Calculated properties

At the DFT-r2SCAN level, an O atom (bonded to 1 Ga and 2 Zn at 1.83 to 1.91 Å) in amorphous InGaZnO4 of low density (5.53 g/cm³) (defect-free, quenched sample 3) (remark: such values missed their lab check; a learned potential made the glass) shows an oxygen-17 quadrupolar coupling C_Q of 4.63 MHz and a quadrupole asymmetry parameter η of 0.72.

At the LAK on r2SCAN geometries level, an O atom (bonded to 4 Zn; 2.87 Å from the defect) at an O vacancy holding two H (charge 0; as two H on metals; the missing O was bonded to 2 Ga and 2 Zn; nearest metals Ga at 1.9 Å, Zn at 2.3 Å, Zn at 2.7 Å, Zn at 3.0 Å and Ga at 3.0 Å) in amorphous Ga-Zn oxide (Ga:Zn = 1:1) (remark: such values missed their lab check; a learned potential made the glass; the sign means little, as η is near 1) shows an oxygen-17 quadrupolar coupling C_Q of 1.28 MHz.

According to DFT-r2SCAN, an O atom (of a hydroxyl; neighbours In at 2.17 Å (which has 6 O), In at 2.17 Å (5 O), In at 2.18 Å (5 O); H at 1.048 Å; 1.05 Å from the defect) at interstitial H (charge -1; as a hydroxyl; nearest metals In at 2.7 Å, In at 2.8 Å, In at 2.8 Å, In at 2.8 Å and In at 2.9 Å) in amorphous In-Zn oxide (In:Zn = 5:1) (remark: such values missed their lab check; a learned potential made the glass; metals trap two of the electrons, and in HSE06 such forms are almost never as stable as charge +1; includes a lasting rearrangement of the glass) has an oxygen-17 quadrupolar coupling C_Q of -1.96 MHz and a quadrupole asymmetry parameter η of 0.49.

According to r2SCAN with semicore states, an O atom (bonded to 2 Ga and 1 Zn at 1.88 to 1.95 Å) in amorphous mixed oxide of indium, gallium and zinc in the atomic proportions 2:1:1 (sample 7, generated by quenching, no defect introduced) (remark: such values missed their lab check; a learned potential made the glass; the sign means little, as η is near 1) has an oxygen-17 quadrupolar coupling C_Q of -3.16 MHz.

At the LAK on r2SCAN geometries level, an O atom (bonded to 3 Ga; 2.96 Å from the defect) (the lower in coupling of 2 such) at an O vacancy (charge 0; the missing O was bonded to 3 Ga; nearest metals Ga at 1.3 Å, Ga at 1.7 Å, Ga at 3.0 Å, Ga at 3.2 Å and Ga at 3.3 Å) in non-crystalline Ga2O3 (remark: such values missed their lab check; a learned potential made the glass; includes a lasting rearrangement of the glass) shows an oxygen-17 quadrupolar coupling C_Q of 4.69 MHz.

According to HSE06 on r2SCAN geometries, an O atom (neighbours In at 2.12 Å (which has 5 O), In at 2.15 Å (6 O), In at 2.31 Å (5 O), In at 2.33 Å (5 O); 2.76 Å from the defect) at an O vacancy holding one H (charge +1; as H on metal; the missing O was bonded to 3 In and 1 Ga; nearest metals In at 2.0 Å, In at 2.2 Å, In at 2.3 Å, Ga at 2.9 Å and In at 3.7 Å) in amorphous oxide of In and Ga in the atomic ratio 3:1 (remark: such values missed their lab check; a learned potential made the glass) has an oxygen-17 quadrupolar coupling C_Q of 2.81 MHz and a quadrupole asymmetry parameter η of 0.58.

At the LAK on r2SCAN geometries level, an O atom (bonded to 2 In and 1 Ga; 2.42 Å from the defect) at interstitial H (charge +1; as a hydroxyl; nearest metals In at 2.5 Å, In at 2.7 Å, Ga at 3.0 Å, In at 3.2 Å and In at 3.3 Å) in amorphous mixed oxide of indium, gallium and zinc in the atomic proportions 1:4:1 (remark: such values missed their lab check; a learned potential made the glass) shows an oxygen-17 quadrupolar coupling C_Q of 4.72 MHz.

At the HSE06 on r2SCAN geometries level, an O atom (bonded to 2 In and 1 Zn; 3.79 Å from the defect) at interstitial H (charge -1; as a hydroxyl; nearest metals Zn at 2.4 Å, Zn at 2.5 Å, Zn at 2.5 Å, Ga at 2.7 Å and In at 2.8 Å) in amorphous mixed oxide of indium, gallium and zinc in the atomic proportions 5:1:6 (remark: such values missed their lab check; a learned potential made the glass; it may ionize in a larger cell; metals trap two of the electrons, and in HSE06 such forms are almost never as stable as charge +1; includes a lasting rearrangement of the glass) shows an oxygen-17 quadrupolar coupling C_Q of 4.79 MHz.